| crystal | system | functional | remark | result |
|---|---|---|---|---|
| a Si dangling bond (backed by two N and one O) near the interface of Si4O5N2 on Si(001) | 1.9 Å into the amorphous Si4O5N2 from interface 1, total charge 0, reaction: Si• + NH3 → Si-NH2 + H | LC-ωPBE | one path at one site in one model; the bonds that change differ from those named; the released atom ends up bonded, not free; not checked against measurements | reverse barrier 1.56 eV |
| oxygen atom at a regular site near the amorphous Al2O3/amorphous InGaZn4O7 interface | 0.2 Å into the amorphous Al2O3 from interface 1, total charge +1, reaction: O-H → H on another O, sought towards the channel's middle | HSE06 | one path at one site in one model; not checked against measurements | reverse barrier 1.29 eV |
| hydrogen-terminated silicon (110) with one Si-H bond per top-layer atom | etch step (*Si)SiF3 + HF(g) + NH3(g) → *SiH + NH3(g) + SiF4(g) (HF breaking the last Si-Si back bond, with NH3 as the proton's relay; once the site has reacted with 2 HF), 1.25 nm² cell | HSE06-D3(BJ)//r2SCAN+rVV10 | r2SCAN+rVV10 missed its lab check on barriers; may include the relief of strain in an etched pit | reverse barrier (from the adsorbed products) 2.50 eV |
| H/Si(001)-(2×1), H-covered everywhere but the reaction site | reaction SiH2Cl* + H* → SiH2* + HCl(g) (elimination from an adsorbed fragment; the group's Cl leaves with the other site's H) at the two atoms of one dimer (Ge-SiH2Cl and Ge-H), 2.36 nm² cell | ωB97M-V//r2SCAN+rVV10 | not checked against measurements; a lower path may exist; the path's product lies well above the lowest | reverse barrier (from the adsorbed products) 0.32 eV |
| OH-covered SiO2 (0001) surface (α-quartz model) with 9.7 silanediol-type hydroxyls per nm², counted as OH | etch step (*O)2SiF2 + HF(g) + HF(g) → (*O)SiF3 + *OH + HF(g) (HF breaking the Si-O back bond, with a second HF as the proton's relay), 1.44 nm² cell | RPBE//r2SCAN+rVV10 | r2SCAN+rVV10 missed its lab check on barriers; a higher saddle may lie on the way; the saddle covers only a later part of the step; the saddle covers only part of the step | reverse barrier (from the adsorbed products) 0.69 eV |
| Nb(110) with 3.3 F per nm² on its terrace | etch step *NbO + *F → NbOF(g) (the Nb is an adatom, and takes F from the terrace), 1.23 nm² cell | RPBE//r2SCAN+rVV10 | not checked against measurements | reverse barrier (from the adsorbed products) 0.49 eV |
| near-interface Si dangling bond with two O and one Si back-bonds at SiO2 on Si(110) | 1.4 Å into the amorphous SiO2 from interface 1, total charge 0, reaction: Si• + NH3 → Si-NH2 + H | r2SCAN+rVV10 | one path at one site in one model; the released atom ends up bonded, not free; an end point may not be fully relaxed; more than one step, with one saddle converged; the path dips below its end; not checked against measurements | reverse barrier 0.69 eV |
| •Ga≡N3 defect near the Al2O3/Al0.25Ga0.75N(0001) interface | 0.9 Å into the Al0.25Ga0.75N from interface 1, the Ga face, (0001), of Al0.25Ga0.75N against Al2O3, total charge 0, reaction: Ga• + NH3 → Ga-NH2 + H | RPBE | one path at one site in one model; the released atom ends up bonded, not free; not checked against measurements | reverse barrier 0.34 eV |